According to optB88-vdW//rev-vdW-DF2, the reaction Ru(Me-amd)2(CO)2* → Ru(Me-amd)(CO)2* + Me-amd* on Al-terminated RuAl(100) precovered with 4.3 C2H5 per nm² (1.61 nm² cell, Me-amd: N,N'-dimethylacetamidinate) (remark: the same calculation in rev-vdW-DF2 missed its lab check on clean surfaces' barriers; the barrier may be too high, as the path starts above the reactants' lowest state; only an estimate, as no saddle converged) has an activation barrier relative to the adsorbed reactant of 1.74 eV and a transition-state energy referenced to the vapor-phase reactant of 0.46 eV.